Relaxed structures from a DFT study of these cases:
- bulk wurtzite ZnO; stress-free
- bulk fcc Cu; stress-free
- a shorted capacitor of wurtzite ZnO (0001) between Cu(111) electrodes; 8 cation planes thick, fcc Cu strained to fit the film, abrupt single-domain model

They can include metastable forms, forms that only their symmetry keeps from distorting, and reference structures, such as a clean host or a free molecule. Many lattices were held, and may come from another functional. Learned potentials proposed many of the starting structures, and made any amorphous part.

A periodic stack of film and electrode (35 Cu, 32 O and 32 Zn atoms), relaxed in r2SCAN+rVV10 with its third lattice vector free:
99
Lattice="6.4546 0 0 -3.2273 5.5898 0 2.4603 -1.0252 31.6353" pbc="T T T"
Zn 0.023 0.016 0.006
Zn -1.547 2.84 0.023
O 1.653 2.825 1.943
O 6.495 0.03 1.966
O 3.28 0.052 1.953
O 4.892 2.829 1.981
Zn 1.657 0.968 2.596
Zn 4.892 0.968 2.618
Zn 0.054 3.774 2.592
Zn 3.264 3.751 2.597
O 1.642 0.958 4.564
O 4.87 0.958 4.579
O 0.03 3.757 4.561
O 3.254 3.752 4.564
Zn 3.253 0.026 5.21
Zn 6.485 0.024 5.209
Zn 1.64 2.822 5.206
Zn 4.87 2.825 5.203
O 3.248 0.025 7.175
O 6.476 0.024 7.175
O 1.634 2.82 7.172
O 4.863 2.821 7.17
Zn 1.633 0.957 7.811
Zn 4.862 0.958 7.81
Zn 3.248 3.75 7.81
Zn 0.019 3.751 7.812
O 1.636 0.959 9.776
O 4.865 0.959 9.776
O 0.022 3.754 9.777
O 3.251 3.752 9.776
Zn 3.25 0.028 10.412
Zn 6.478 0.026 10.412
Zn 1.636 2.822 10.413
Zn 4.864 2.822 10.418
O 3.248 0.032 12.379
O 6.479 0.028 12.379
O 1.634 2.824 12.379
O 4.863 2.824 12.385
Zn 1.634 0.962 13.022
Zn 4.865 0.957 13.017
Zn 0.023 3.76 13.017
Zn 3.246 3.755 13.019
O 1.637 0.97 14.99
O 4.873 0.962 14.983
O 0.029 3.77 14.983
O 3.246 3.76 14.987
Zn 3.254 0.042 15.625
Zn 6.483 0.032 15.633
Zn 1.634 2.832 15.637
Zn 4.868 2.831 15.596
O 6.494 0.008 17.601
O 3.273 0.066 17.593
O 1.615 2.831 17.606
O 4.88 2.833 17.561
Zn 1.64 0.964 18.319
Zn 4.906 0.988 18.291
Zn 3.258 3.719 18.284
Zn 0.002 3.8 18.295
Cu 4.903 2.731 20.445
Cu 2.135 -0.474 20.498
Cu 6.733 1.132 20.532
Cu 2.607 1.937 20.517
Cu 4.434 0.322 20.636
Cu 0.764 3.52 20.647
Cu 3.058 4.331 20.671
Cu 1.677 0.855 22.635
Cu 5.828 0.058 22.722
Cu 3.985 1.669 22.664
Cu 6.281 2.446 22.683
Cu 2.141 3.244 22.716
Cu 4.461 4.05 22.686
Cu 0.292 4.848 22.705
Cu 7.215 -0.198 24.799
Cu 3.056 0.606 24.765
Cu 5.366 1.397 24.782
Cu 1.207 2.197 24.796
Cu 3.526 2.994 24.785
Cu -0.62 3.795 24.805
Cu 1.673 4.581 24.807
Cu 4.446 0.326 26.847
Cu 2.155 -0.455 26.908
Cu 6.746 1.145 26.916
Cu 2.577 1.929 26.881
Cu 4.918 2.734 26.867
Cu 3.059 4.31 26.889
Cu 0.757 3.53 26.993
Cu 3.972 1.649 28.836
Cu 5.82 0.05 28.912
Cu 4.444 4.055 28.918
Cu 3.557 -0.703 29.043
Cu 1.643 0.833 29.01
Cu 6.239 2.476 29.067
Cu 2.158 3.206 29.067
O 7.374 -0.027 30.93
O 4.091 -0.074 30.977
O 5.741 2.712 31.037
O 2.502 2.786 31.038
Zn 5.745 -0.933 31.623
Zn 4.102 1.797 31.602
